Simulation summary

According to r²SCAN, GaAgSiS4 [#82] (T/K = 300) has a heat-carrier mean free path (median) of 77 nm, a median speed of heat-carrying phonons of 2.2 km/s and a median heat-carrier lifetime of 32 ps.

At the r²SCAN level, Sr6GeO8 [#225] (T/K = 300) shows a heat-carrier mean free path (median) of 51 nm, a median speed of heat-carrying phonons of 3.2 km/s and a median heat-carrier lifetime of 13 ps.

According to r2SCAN+rVV10, VAg3SeS3 [#160] (T/K = 300) has a heat-carrier mean free path (median) of 41 nm, a median speed of heat-carrying phonons of 1.7 km/s and a median heat-carrier lifetime of 22 ps.

According to r²SCAN, β-Tm2Si2O7 (T/K = 600) has a heat-carrier mean free path (median) of 26 nm, a median speed of heat-carrying phonons of 3.1 km/s and a median heat-carrier lifetime of 6.7 ps.

According to r²SCAN, Cu2ZnO4 [Fd-3m] (at 600 K) has a heat-carrier mean free path (median) of 74 nm, a median speed of heat-carrying phonons of 3.4 km/s and a median heat-carrier lifetime of 17 ps.

At the r²SCAN level, CuCr4GeS8 [F-43m] (at 300 K) shows a heat-carrier mean free path (median) of 52 nm, a median speed of heat-carrying phonons of 3.0 km/s and a median heat-carrier lifetime of 17 ps.

At the r²SCAN level, Ca2VN3 [C2/c] (at 300 K) shows a heat-carrier mean free path (median) of 14 nm, a median speed of heat-carrying phonons of 3.4 km/s and a median heat-carrier lifetime of 3.8 ps.

At the r²SCAN level, PbZrO3 [P21/c] (at 300 K) shows a heat-carrier mean free path (median) of 29 nm, a median speed of heat-carrying phonons of 2.1 km/s and a median heat-carrier lifetime of 16 ps.

According to r²SCAN, double perovskite NbInBa2O6 (T/K = 300) has a heat-carrier mean free path (median) of 9.0 nm, a median speed of heat-carrying phonons of 3.2 km/s and a median heat-carrier lifetime of 4.5 ps.

At the r²SCAN level, B2AsP [P-4m2] (at 600 K) shows a heat-carrier mean free path (median) of 280 nm, a median speed of heat-carrying phonons of 4.6 km/s and a median heat-carrier lifetime of 61 ps.

According to r²SCAN, LiCa3OsO6 (lithium calcium osmium oxide) [#167] (T/K = 300) has a heat-carrier mean free path (median) of 20 nm, a median speed of heat-carrying phonons of 3.3 km/s and a median heat-carrier lifetime of 5.6 ps.

At the r2SCAN+U level, Mn2SnO4 (manganese tin oxide) [#74] (T/K = 600) shows a heat-carrier mean free path (median) of 45 nm, a median speed of heat-carrying phonons of 3.2 km/s and a median heat-carrier lifetime of 13 ps.

According to r²SCAN, GaRuO4 (gallium ruthenium oxide) [#14] (T/K = 600) has a heat-carrier mean free path (median) of 22 nm, a median speed of heat-carrying phonons of 3.9 km/s and a median heat-carrier lifetime of 4.6 ps.

According to r²SCAN, Ga2ZnSe3S [#1] (T/K = 300) has a heat-carrier mean free path (median) of 130 nm, a median speed of heat-carrying phonons of 2.3 km/s and a median heat-carrier lifetime of 49 ps.

At the r2SCAN+rVV10 level, Sn2WO5 (tin tungsten oxide) [#14] (T/K = 600) shows a heat-carrier mean free path (median) of 7.5 nm, a median speed of heat-carrying phonons of 1.7 km/s and a median heat-carrier lifetime of 4.5 ps.

At the r²SCAN level, chalcopyrite BeGeN2 (T/K = 600) shows a heat-carrier mean free path (median) of 78 nm, a median speed of heat-carrying phonons of 4.5 km/s and a median heat-carrier lifetime of 15 ps.